Compound	Symmetry	Case	Theory	Result	experimental value
C9H9Br3	P-1	-	r2SCAN+rVV10	CBM effective mass 0.59 m0	-
Rb3SbSe4	Pnma	-	r2SCAN+rVV10	4p-projected electron count per Rb site in the occupied bands 6.0; occupied Rb 4p band centre relative to the VBM -10.27 eV; 5s-projected electron count per Sb site in the occupied bands 1.4; occupied Sb 5s band centre relative to the VBM -9.92 eV; 5p-projected electron count per Sb site in the occupied bands 2.6; 4p-projected electron count per Se site in the occupied bands 4.8	-
Ba2InPaO6	Fm-3m	-	DFT (r2SCAN)	splitting of the top two valence bands 0.00 eV	-
BaAg(SO4)2	C2/m	-	DFT (r2SCAN)	mean Ag spin moment together with the spin it induces in its surroundings 1 μ_B	-
BaCrO4 (barium chromate(VI))	P21/c	-	DFT (r2SCAN)	E_form -2.58 eV/atom	BaCrO4 (Pnma): formation enthalpy = -1428 kJ/mol (298 K)
NaCuNpSe3	Cmcm	-	DFT (r2SCAN)	E_hull 0.0 meV/atom; E_coh 4.12 eV/atom; density 6.38 g/cm³; SOC-corrected formation energy -1.296 eV/atom	-
orthorhombic neodymium manganite	-	-	r2SCAN+U	E_form -2.97 eV/atom	-
Ti2Co2Au	P4/mbm	-	DFT (r2SCAN)	density of states at the Fermi level with spin-orbit coupling 0.60 per eV per atom	-
RaEuF5	C2/c	-	DFT (r2SCAN)	average QTAIM charge of Ra 1.78 e; average QTAIM charge of Eu 2.32 e; average QTAIM charge of F -0.82 e	-
ScGaTe2	R-3m	-	hybrid DFT (HSE06)	calculated electronic band gap 0.00 eV	-
Rb2Pu(PO4)2	P-3	-	hybrid DFT (HSE06)	calculated minimum direct band gap 3.32 eV	-
α-plumbous fluoride	-	-	DFT (r2SCAN)	main component V_zz of the EFG tensor at Pb -4.62 ×10²¹ V/m²; Pb quadrupolar asymmetry parameter η_Q 0.58	-
Ti2Pt9Sn	P4/mmm	-	DFT (r2SCAN)	elastic tensor component C11 337 GPa; elastic tensor component C12 199 GPa; elastic tensor component C13 193 GPa; elastic tensor component C33 327 GPa; elastic tensor component C44 98.1 GPa; elastic tensor component C66 119 GPa	-
Ba2HfOS3	Immm	-	hybrid DFT (HSE06)	calculated electronic band gap 2.64 eV	-
Cr2TiO5	Cmcm	-	r2SCAN+U	net spin moment 0.75 μ_B/atom	-
ZnH2P2O7	C2/c	-	hybrid DFT (HSE06)	calculated minimum direct band gap 7.31 eV; calculated energy gap including spin-orbit interaction 7.29 eV	-
C22H42Cl4N4Pd	C2/m	-	r2SCAN+rVV10	slope of E_g versus pressure 46.8 meV/GPa; calculated bandgap volume deformation potential α_V -0.62 eV; calculated volume deformation potential of the minimum direct band gap -0.60 eV; bulk modulus (K) 13.1 GPa	-
KTl2PaF8	I-4m2	-	hybrid DFT (HSE06)	calculated electronic band gap 4.56 eV	-
Y2NbMnSi2	P-4m2	-	DFT (r2SCAN)	3p-projected electron count per Si site in the occupied bands 3.2; mean energy of the filled silicon 3p states measured from the Fermi level -2.61 eV	-
Co4GaGe3	R3	-	DFT (r2SCAN)	μ_0M_s 0.36 T; spin polarization at E_F 100 %	-
Co2FeF6	C2/m	-	r2SCAN+U	density-of-states mass of conduction electrons 18 m0; 300 K effective density of conduction-band states N_C 1.9e+21 cm⁻³; CB1–CB2 separation within the CBM spin channel 0.00 eV; energy of the opposite-spin conduction band minimum above the CBM 0.29 eV; hole effective mass m_h* 27 m0; hole DOS mass m_dh 16 m0	-
Cs2MnRhH6	P-3m1	-	DFT (r2SCAN)	(ρλ)_max (worst transport axis) 284 ×10⁻¹⁶ Ω m²; transport spin polarization P_t 87 %	-
Sr3CaAu4	Im-3m	-	DFT (r2SCAN)	elastic tensor component C11 72.1 GPa; elastic tensor component C12 32.9 GPa; elastic tensor component C44 20.1 GPa	-
BaSe3 (barium triselenide)	P4mm	-	r2SCAN+rVV10	E_form -1.17 eV/atom	-
Ba4Cr2TaS9	P321	-	r2SCAN shifted to the HSE06 gap	calculated onset–gap separation (E_onset − E_gap) 0.52 eV; energy at which direct absorption first reaches 10 per micrometre 1.79 eV; 589 nm absorption coefficient due to k-conserving transitions 7.5 per μm; ideal solar cell efficiency for a 0.5 μm thick absorber with direct absorption only 19.0 %	-
HfCr2Pt9	P4/mmm	-	DFT (r2SCAN)	elastic tensor component C11 337 GPa; elastic tensor component C12 189 GPa; elastic tensor component C13 190 GPa; elastic tensor component C33 337 GPa; elastic tensor component C44 110 GPa; elastic tensor component C66 112 GPa	-
WNiPt2	I4/mmm	-	DFT (r2SCAN)	V/N 14.1 Å3/atom	-
Li2TaNbO6	R3	-	DFT (r2SCAN)	Nb quadrupolar coupling constant C_Q (absolute value) 16.2 MHz; highest nuclear quadrupole resonance frequency of niobium 2.70 MHz	-
CsPuH2Cl8	P-1	-	r2SCAN+rVV10	E_form -1.54 eV/atom	-
BaNiNpSe3	Cmcm	237Np Mössbauer effect	r2SCAN+rVV10	Np isomer shift δ (vs. NpAl2) 17 mm/s	-
LuAu3Al7	R-3c	-	DFT (r2SCAN)	main component V_zz of the EFG tensor at Lu 3.97 ×10²¹ V/m²; Lu quadrupolar asymmetry parameter η_Q 0.00; Lu quadrupolar coupling constant C_Q (absolute value) 335 MHz; highest nuclear quadrupole resonance frequency of lutetium 71.8 MHz	-
CsK2MnCl8	P2/m	-	r2SCAN+U+rVV10	V/N 26.7 Å3/atom	-